formula	symmetry	case	method	result
MoNi8	I4/mmm	H_i^0, calculated in a cell of 27 atoms	PBEsol	density of states N(E) averaged over approximately EF ± 0.4 eV 1.177 states/eV per atom
Rh3Ga2Al2	R-3m	Zn_Al, substituted fraction x = 1/8	HSE12s+SOC	density of states N(E) averaged over approximately EF ± 0.4 eV 0.354 states/eV per atom
ScZn2	P6/mmm	neutral Zn vacancy, 36-atom cell	HSE06	density of states N(E) averaged over approximately EF ± 0.4 eV 0.508 states/eV per atom
Zr5ZnSn3	P63/mcm	Au_Zn, substituted fraction x = 1/4	BEEF-vdW	density of states N(E) averaged over approximately EF ± 0.4 eV 0.751 states/eV per atom
Au5Cu3Sn8	P-3m1	neutral B interstitial, 48-atom cell	r2SCAN	density of states N(E) averaged over approximately EF ± 0.4 eV 0.348 states/eV per atom
SrRu2Ge2	I4/mmm	Al_Ge, substituted fraction x = 1/10	HSE06	density of states N(E) averaged over approximately EF ± 0.4 eV 0.272 states/eV per atom
Ti3Ag3S8	R-3m	V_Ag^0 (6-fold site), calculated in a cell of 28 atoms	r2SCAN	density of states N(E) averaged over approximately EF ± 0.4 eV 0.244 states/eV per atom
Sr3HfV2O9	P-3m1	Bi_V, substituted fraction x = 1/4	r2SCAN	density of states N(E) averaged over approximately EF ± 0.4 eV 0.110 states/eV per atom; spin polarisation near the Fermi level 94.84 %; total magnetization of the cell 2 Bohr magnetons; largest atomic spin magnetic moment 0.891 Bohr magnetons
Ti3C2Si MAX phase	-	Al_Ti (6-fold site), substituted fraction x = 1/24	rMS-RPBEl	density of states N(E) averaged over approximately EF ± 0.4 eV 0.292 states/eV per atom
La2AgAl7	P-4m2	-	OFR2	density of states N(E) averaged over approximately EF ± 0.4 eV 0.371 states/eV per atom
SrGa3Al4	P4/mmm	-	WC	density of states N(E) averaged over approximately EF ± 0.4 eV 0.290 states/eV per atom
VNi5In	P4/mmm	neutral vanadium-on-nickel antisite defect (10-fold site), calculated in a cell of 28 atoms	HISS	density of states N(E) averaged over approximately EF ± 0.4 eV 0.232 states/eV per atom; spin polarisation near the Fermi level 5.97 %; total magnetization of the cell 10.48 Bohr magnetons; largest atomic spin magnetic moment 2.053 Bohr magnetons